First-principles data

| Crystal | Case | Functional | Remark | Result |
|---|---|---|---|---|
| α-cristobalite SiO2(101) with 4.9 single Si-OH groups per nm² | reaction Cr(CO)6 → Cr(CO)5* + CO (neutral ligand's displacement), A = 1.63 nm² per surface cell | transition-state theory on rev-vdW-DF2//r2SCAN+rVV10 | not checked against measurements | log10(rate/s⁻¹) per free site from the gas at 1 Torr, 100 °C -15.3; log10(rate/s⁻¹) per free site from the gas at 1 Torr, 200 °C -11.6; log10(rate/s⁻¹) per free site from the gas at 1 Torr, 300 °C -9.1; log10(rate/s⁻¹) per free site from the gas at 1 Torr, 400 °C -7.3; base-10 logarithm of the rate constant (s⁻¹) at 100 °C, with the adsorbed state as the initial state -8.3; base-10 logarithm of the rate constant (s⁻¹) at 200 °C, with the adsorbed state as the initial state -3.6 |
| Ge(111), with one H on each top Ge atom | etch step (*Ge)3GeCl + Cl2(g) → (*Ge)2GeCl2 + *GeCl (Cl2 breaking the Ge-Ge back bond), 1.25 nm² cell | transition-state theory on r2SCAN+rVV10 | this method missed its lab check on barriers; a lower path may exist | log10(r/s⁻¹) for barrier crossing per vacant site from the gas at 1 Torr and 25 °C -6.7; log10(r/s⁻¹) for barrier crossing per vacant site from the gas at 1 Torr and 250 °C -2.7; log10(r/s⁻¹) for barrier crossing per vacant site from the gas at 1 Torr and 600 °C -0.4; log10 of the forward rate constant (s⁻¹) at 25 °C, starting from the adsorbed reactant -0.7; log10 of the forward rate constant (s⁻¹) at 250 °C, starting from the adsorbed reactant 4.9; log10 of the forward rate constant (s⁻¹) at 600 °C, starting from the adsorbed reactant 7.8 |